Computed values

cubic Ge(100) covered by antiferroelectric PbZrO₃(001), coincidence cell 2 / r2SCAN+rVV10 / work of separation 1.04 J/m² / shortest distance across 1.87 Å / interface dipole -0.953 eV